DFT results

crystal; symmetry; method; remark; energy difference ΔE with respect to the P6222 phase [meV per atom]
tungsten disilicide; Fm-3m; rSCAN; doubtful: it includes the strain energy of another functional's geometry; 822.1